LCBOP (force field) predicts that a freestanding sheet of carbon (C) (-3% biaxial strain in its plane) has an energy relative to the unstrained cell of 67.30 meV/atom and a mean in-plane stress, positive in tension of -15.03 N/m. PBE+D3(BJ) gives MoW₃S₄Se₄ (space group Cm) (+3% shear strain between [001] and [010]) an energy relative to the unstrained cell of 4.574 meV/atom and a shear stress of 2.625 GPa. DFT (PBEsol) gives Zn₂HgCdSe₄ (space group P3m1) (+1% biaxial strain in the (0001) plane) an energy relative to the unstrained cell of 1.280 meV/atom and a mean in-plane stress, positive in tension of 0.908 GPa. MACE-MPA-0 (machine-learned potential) gives CrTiZrN3 (space group Imm2) (+0.5% biaxial strain in the (001) plane) an energy relative to the unstrained cell of 0.553 meV/atom and a mean in-plane stress, positive in tension of 1.713 GPa. DFT-LDA gives rhombohedral LAO (space group R3̄c) (+2.4% uniaxial strain along [1-100], other dimensions held) an energy relative to the unstrained cell of 6.483 meV/atom and a uniaxial stress, positive in tension of 8.606 GPa. PET-OMAD-S (machine-learned potential) gives η2-CuAl (-0.8% uniaxial strain along [100]) an energy relative to the unstrained cell of 0.411 meV/atom and a uniaxial stress, positive in tension of -1.176 GPa. revPBE predicts that hafnia (HfO₂) (space group P4₂/nmc) (-3.6% biaxial strain in the (100) plane) has an energy relative to the unstrained cell of 27.77 meV/atom and a mean in-plane stress, positive in tension of -11.38 GPa. Stillinger-Weber (force field) gives ZnCd₆S₇ (space group Cm) (+2.25% shear strain between [100] and [010]) an energy relative to the unstrained cell of 1.590 meV/atom and a shear stress of 0.946 GPa. DFT (PBEsol) predicts that W₃GeSi₅ (space group Cm) (-1% biaxial strain in the (010) plane) has an energy relative to the unstrained cell of 5.100 meV/atom and a mean in-plane stress, positive in tension of -6.080 GPa. PBE+D3(BJ) predicts that HfSSe (space group P3m1) (+1% biaxial strain in the (0001) plane) has an energy relative to the unstrained cell of 2.058 meV/atom and a mean in-plane stress, positive in tension of 1.493 GPa. DFT (PBEsol) predicts that SiSe2 (space group C2) (-2% biaxial strain in the (001) plane) has an energy relative to the unstrained cell of 4.651 meV/atom and a mean in-plane stress, positive in tension of -1.062 GPa. DFT (PBEsol) predicts that AlInO₃ (space group R32) (+1% biaxial strain in the (10-10) plane) has an energy relative to the unstrained cell of 1.874 meV/atom and a mean in-plane stress, positive in tension of 3.140 GPa.